Calculated properties

Calculations on K2Ti2F4Br3Cl [I4mm] with SevenNet-0 (machine-learned potential) yield a formation energy of -2.44 eV per atom.